Simulation summary

compound, case, functional, remark, shortest N–Si bond length [Å], longest N–Si bond [Å], r(N_surf–Hf_ads) [Å]
amorphous Si₃N₄ surface with 4.3 NH₂ and 4.3 NH groups per nm², "surface N atom (bonded to 3 Si, and to Hf of the adsorbate; 1.5 Å below the adsorbate-free surface's top heavy atom) beside intact adsorbed HfF4, coverage 0.86 per nm²", r2SCAN+rVV10, "one small patch, and a learned potential made the glass; the surface is metastable, as it has a lower form", 1.77, 1.83, 2.45